Ba4AgGe (C2/c, no. 15), neutral C interstitial, 24-atom cell, chemical potentials of the pure elements
functional: AM05
remark: doubtful: it includes the strain energy of another functional's geometry
E_f: 1.5 eV

V5GaB2 (I4/mcm, no. 140), neutral H interstitial, 32-atom cell, chemical potentials of the pure elements
functional: DFT (r2SCAN)
E_f: -1.0 eV